Compound	Space group	Theory	Energy of Co²⁺'s ⁴T1(F) band [eV]	Energy of Co²⁺'s ⁴T1(P) band [eV]
trigonal MgCdSeS	P3m1, #156	NEVPT2	0.67	2.27